The (0 1 0) surface of BaNi3As2 in C2/m, no. 12 was studied in the study of adsorption in HSE06 (starting from r²SCAN's structures), where its ΔE_ads(CO) at the HSE06 level equals -1.817 eV. Within r2SCAN, the (3 1 1) surface of MgAgAl in Amm2, no. 38 is found to have a specific surface energy of 1.0 J m-2. Within r²SCAN+U, interstitial Cl (Cl_i) in Ca2Nd2FeNb3O14 in P2/c, no. 13 (remark: with the framework broken) is found to have a Cl binding energy (one added atom) of -3.29 eV. Th4Pd15Tl in P4/m, no. 83 was studied in r2SCAN, where its magnetic moment equals 0.0 μB per atom. Sr2CuSi in Amm2, no. 38 was studied in r2SCAN, where its magnetic moment equals 0.1 μB per atom. A neutral missing Sc atom (v_Sc) in Sc3SbTe2 in Immm, no. 71 was studied in r²SCAN+rVV10, where its total magnetic moment difference (cell with one vacancy minus perfect cell) equals 0.00 μ_B. Within r2SCAN, TaNbC in P3m1 is found to have a magnetic moment of 0.0 μB per atom. Within r2SCAN, BaAg6Ga2 in P4/mmm, no. 123 is found to have a shear modulus μ of 21 GPa and a Young's modulus (Y) of 57 GPa. Within r2SCAN, Fe2Co5Be in Pbam, no. 55 is found to have a magnetic moment of 1.8 μB per atom. Within r2SCAN, the (10-13) surface of Cu2HfGa in P6_3/mmc, no. 194 is found to have an E_vac − E_F of 4.3 eV. Within HSE06, bixbyite In2O3 in Ia-3, no. 206 is found to have a computed smallest direct gap of 2.64 eV and a computed energy gap including spin-orbit interaction of 2.63 eV. When it is measured, the band gap is 2.89 eV and the optical gap is 3.75 eV (undoped). Within r²SCAN+rVV10, Na2W2O7 in Cmc2_1, no. 36 is found to have a ρ_calc of 6.43 g/cm³, an energy relative to competing phases of -2 meV/atom and an E_coh of 5.90 eV/atom.